HfNI (hafnium nitride iodide) (space group No. 129)
functional: r²SCAN+rVV10
ΔE$_f$: -1.70 eV atom⁻¹